{"compound": "monoclinic Lu2ZrO5", "space_group": "C2/c", "method": "DFT (r2SCAN)", "remark": "doubtful", "harmonic average of the effective mass of holes over crystal directions [m_e]": 2.258}
{"compound": "tetragonal HfTiZrNi4Sb4", "space_group": "I-4", "method": "r2SCAN+rVV10", "remark": "doubtful", "harmonic average of the effective mass of holes over crystal directions [m_e]": 0.697}